| Compound | Symmetry | Case | Theory | Remark | Result |
|---|---|---|---|---|---|
| amorphous In-Ga oxide (In:Ga = 1:5) | - | O atom (bonded to 3 Ga at 1.81 to 1.95 Å), defect-free, quenched sample 4 | LAK on r2SCAN geometries | such values missed their lab check; a learned potential made the glass | quadrupole coupling C_Q of ¹⁷O 4.56 MHz |
| SiMe3Cl adsorbed on Ge(100)-(2×1), with one SH and one H on each dimer, and every SH on the same side of the row | - | coverage 0.78 per nm², intact | r2SCAN+rVV10 | - | shortest nonbonded distance from adsorbate Cl to surface H 2.77 Å; largest change in Si-Cl bond length on adsorption 0.016 Å |
| bixbyite In2O3 | - | point defect Rh_In, charge +2, spin 1, on the In site with 6 O at a mean 2.18 Å, about Ci symmetry, nucleus: In with 6 O at 2.10 to 2.39 Å, 3.37 Å from the atom with the most spin, mean of 2 alike | HSE | the isotropic part lacks core polarization | isotropic ¹¹⁵In hyperfine coupling a -3.67 MHz; axial ¹¹⁵In hyperfine coupling b (A∥ = a + 2b) 3.22 MHz |
| 2H-MoS2 | P63/mmc | O on S's site next to Se on S's site, 2H polytype, at the measured lattice, charge 0, C1 symmetry, local vibrational mode: the 3rd highest of 4 | RPBE | may lie within the host's longitudinal optical band | harmonic wavenumber 467 cm-1 |
| β-Si3N4(0001) with 6.0 OH and 6.0 NH per nm² | - | band of the symmetric Hf-Cl stretch of Cl bonded to Hf (one mode per cell) at the reacting site after the step O-H* + HfCl4 → O-HfCl3* + HCl, 1.5 nm² cell | GGA-PBEsol | such values missed their lab check in r2SCAN+rVV10; the product may have lower forms; less sure, as it couples to atoms that were held | harmonic wavenumber 366 cm-1 |
| In3AlAs4 | P-43m | Rh on In's site, an ordered alloy | DD-RSH-CAM | a charge may not be stable | highest stable charge 2 e |
| the aqueous cleavage of the Ge-Si bond of Ge(OH)-Si at a corner of a ten-atom cage cut from silicon and capped with H, as on a (111) face, with Si elsewhere (a cluster model of SiGe) by HF | - | 3 further explicit waters, etchant at 1 mol/L, a second alternative to the lowest path found, direct path with no adduct | PBE0-D3(BJ)/SMD//B3LYP-D4 | this method missed its lab check; rough, as a constrained structure stands in for a saddle; ωB97M-V's barriers for Ge and SiGe are far above those from measured etch rates | Gibbs energy barrier at 25 °C (largest rise from the reactants or any minimum reached first) 155.6 kJ/mol |
| Ruddlesden-Popper Sr5Ti4O13 with Ti-site Sn substitution (x = 1/2 per formula unit) | - | stress-free, space group C2, the ideal Ruddlesden-Popper cell's axes a ≤ b, single domain at 0 K and fixed strain | DFT-LDA | the same calculation in r2SCAN+rVV10 missed its lab check; functionals disagree on whether it's polar; its symmetry isn't settled | lowest principal static permittivity 42.8; middle principal static permittivity 167; highest principal static permittivity 171 |
| glassy GeSe2 | - | one Xe atom, saddle point at a single cell's diffusion bottleneck, whose center is 2.5 Å from the closest atom of the guest-free glass, closest contact d(Xe–Se) = 3.16 Å | r2SCAN+rVV10 | a learned potential made the glass; the top is approximate, as no saddle converged | harmonic wavenumber of the guest with the glass held still (highest mode) 110 cm-1; harmonic wavenumber of the guest with the glass held still (2nd highest mode) 70 cm-1 |
| a-SiO2 (4.1 OH/nm²) | - | band of the Si-O stretch of OH bonded to Si (mixed with the bend of OH bonded to Si; motion of the slab's own bonds; the higher in wavenumber of 2 such; one mode per cell) at the reacting site before the step O-H* + Si(nPr)(OMe)3 → O-Si(OMe)3* + C3H8, 1.5 nm² surface cell | r2SCAN+rVV10 | one small patch, and a learned potential made the glass | mean length of the stretching bonds 1.596 Å; Cartesian force constant between the bond's two atoms (along the bond) 32.1 eV/Å²; share of the named motion in the band 46 % |
| HfF4 in the amorphous phase | - | ligand transfer F* + HCOOH → HCOO* + HF, which hands HCOO to a top Hf atom (originally bonded to 6 F), 1.39 nm² supercell | r2SCAN+rVV10 | this method missed its lab check on barriers; a lower path may exist; one site of one small amorphous model | activation barrier (from the adsorbed state) 1.87 eV; transition-state energy (relative to the separated reactants) 0.22 eV; reverse barrier (from an intermediate) 0.82 eV |
| baddeleyite (ZrO2) | - | Sr_Zr–Nb_Zr complex, charge 0, spin 1/2, about C1 symmetry, nucleus: O with 2 Zr at 2.04 to 2.10 Å, 1 O at 2.09 Å and 1 Sr at 2.38 Å, with the most spin | r2SCAN on HSE06 geometries | this charge is never the stable one; in a test radical the isotropic part was over 25% off the all-electron value | isotropic ¹⁷O hyperfine coupling a -82.3 MHz; axial ¹⁷O hyperfine coupling b (A∥ = a + 2b) -83.4 MHz |
| clean Si(001)-2×1, strained by +3.0% in its plane | - | neutral C atom on Si's site, cell area 2.51 nm² | r2SCAN+rVV10 | a bare dimer is flat rather than buckled in some state; on this stretched face a flat dimer may be lower | mean length of the C atom's bonds to the host (in the sixth atomic layer) 2.03 Å; mean length of the C atom's bonds to the host (in the ninth atomic layer) 2.04 Å |
| TiN | Fm-3m, cubic | freestanding 1.06 nm (100) film, 5 atomic layers thick, top surface covered by an ordered hydrogen overlayer at 5.6 atoms nm⁻² | r²SCAN | this method missed its lab check on elements' work functions; the adsorbed layer is unstable against desorbing as molecules | work function (mean of the top and bottom faces) 4.08 eV |
| gaseous CoCp(thf) | - | name: (cyclopentadienyl)(tetrahydrofuran)cobalt | binary-encounter-Bethe (BEB) theory on G0W0 levels//ωB97X-D3(BJ) | not checked against measurements | total electron-impact ionization cross section at 8 eV 0.775 Å²; total electron-impact ionization cross section at 10 eV 2.05 Å²; total electron-impact ionization cross section at 12 eV 3.29 Å²; total electron-impact ionization cross section at 15 eV 6.38 Å²; total electron-impact ionization cross section at 20 eV 12.3 Å²; total electron-impact ionization cross section at 30 eV 21.3 Å² |
| B substituting for Si at the coincidence interface of tetragonal WSi2(110) with N-terminated TiN(111) | - | substituting for Si 1.5 Å from the interface plane, one solute atom per 0.71 nm², matched at 4:9 surface cells, rotated by 0.2°, TiN strained by 1.2% and 0.4% | r²SCAN | not checked against measurements; an idealized interface, with no sites tried inside the TiN | segregation energy from a substitutional site in bulk WSi2 (negative if bound) 0.07 eV |
| RP-type layered perovskite Ba4Zr3O10 | - | (001) film at +2% in-plane biaxial strain, SG Cmce, lattice vectors along the undistorted RP cell, a ≤ b | DFT-LDA | the same calculation in PBEsol on the r2SCAN+rVV10 structure missed its lab check; its symmetry isn't settled | optical permittivity along a 4.71; optical permittivity along b 4.71; optical permittivity along c 4.78 |
| N_O defect near the Al2O3-on-Al0.25Ga0.75N(0001) interface | - | depth 1.1 Å in a-Al2O3 from interface 2 with the N face (000-1) of Al0.25Ga0.75N, site with 3 Al neighbours | r²SCAN | one site in one model; shallow levels aren't counted | stable charge with the Fermi level at the VBM of Al0.25Ga0.75N 1 e; stable charge with the Fermi level at the CBM of Al0.25Ga0.75N -1 e |
| HfZrO4 | Pc | Sr on Hf's site next to Ta on Hf's site, polar orthorhombic phase, Hf and Zr in alternate (001) planes, charge 0, spin 1/2, about C1 symmetry, nucleus: Ta with 7 O at 1.85 to 2.28 Å, part of the defect, 3.74 Å from the atom with the most spin | r2SCAN on HSE06 geometries | transition-metal guests' couplings missed their lab check; this charge is never the stable one; the isotropic part lacks core polarization; in a test radical the isotropic part was over 25% off the all-electron value | axial ¹⁸¹Ta hyperfine coupling b (A∥ = a + 2b) 0.12 MHz |
| N out-diffusion at the Al/Ni-terminated NiAl(110) surface | - | 10.0 N/nm² adlayer (7/cell), weakest-bound atom, 2.15–4.3 Å deep → subsurface ≤ 2.15 Å deep, most stable site of each range, rest on the surface | BEEF-vdW + harmonic transition-state theory on rescaled rev-vdW-DF2 geometries and vibrations | not checked against measurements; the layer reconstructs the surface, and other reconstructions may be lower | log10 of the rate constant in s⁻¹ (200 °C) 12.1; log10 of the rate constant in s⁻¹ (300 °C) 12.3; log10 of the rate constant in s⁻¹ (400 °C) 12.4 |
| low-density amorphous InGaZnO4 (5.53 g/cm³) | - | O atom (of a hydroxyl; neighbours In at 2.09 Å (which has 5 O), In at 2.18 Å (5 O); H at 0.968 Å; 0.97 Å from the defect) at interstitial H (charge +1; as a hydroxyl; nearest metals In at 2.5 Å, In at 2.6 Å, Ga at 2.9 Å, In at 3.2 Å and In at 3.5 Å), 1 eV line broadening, absolute energy scale set by the measured peak of ZnO | LAK with a full core hole on r2SCAN geometries | such values missed their lab check; a learned potential made the glass | onset of the O K-edge absorption (where the cross-section reaches 0.25 Mb) 532.95 eV; centroid of the O K-edge absorption (over 528 to 548 eV) 539.11 eV; peak energy of the O K-edge absorption (1st of 3 peaks) 534.9 eV; peak energy of the O K-edge absorption (2nd of 3 peaks) 538.5 eV; peak energy of the O K-edge absorption (3rd of 3 peaks) 541.9 eV |
| vacant O site near the junction of GeO2 with the (001) surface of Ge | - | 5.1 Å into the amorphous GeO2 from interface 2, total charge +1, reaction: among the atoms of Ge-H-Ge, a step that breaks Ge-H and forms O-H | r2SCAN + transition-state theory with a kT/h prefactor | one path at one site in one model; a more direct path may be much lower; more than one step, with one saddle converged; not checked against measurements | log10 of the zero-point-corrected forward rate per second (at 125 °C) -16.8; log10 of the zero-point-corrected forward rate per second (at 400 °C) -4.5; log10 of the zero-point-corrected reverse rate per second (at 125 °C) -13.0; log10 of the zero-point-corrected reverse rate per second (at 400 °C) -2.2 |
| amorphous 1:1:2 indium-gallium-zinc oxide | - | H atom (neighbours Zn at 1.69 Å (which has 3 O), Zn at 1.75 Å (4 O); nearest O at 2.57 and 2.82 Å) at an O vacancy with one H 4.7 Å away (charge 0; as H on metal; the missing O was bonded to 1 In and 2 Zn; the metals nearest to the vacant site are In at 1.6 Å, Zn at 2.2 Å, Zn at 2.4 Å, Zn at 3.1 Å and Ga at 3.4 Å) | r²SCAN | not checked against measurements; a learned potential made the glass; it may ionize in a larger cell; this form is never the stable one in HSE06 | isotropic ¹H hyperfine coupling 14.3 MHz; principal ¹H hyperfine value (smallest in size) 13.5 MHz; principal ¹H hyperfine value (middle in size) 14.0 MHz; principal ¹H hyperfine value (largest in size) 15.4 MHz |
| a-HfO2 (6.7 OH/nm²) | - | band of the Hf-O stretch of OH bonded to two Hf (the higher in wavenumber of 2 such; 2 modes per cell) at the reacting site after the step O-HfCl3* + H2O → O-HfCl2(OH)* + HCl (earlier: HfCl4 binds at O-H and loses Cl as HCl), 1.2 nm² surface cell | GGA-PBEsol | one small patch, and a learned potential made the glass; the product may have lower forms | mean length of the stretching bonds 2.095 Å |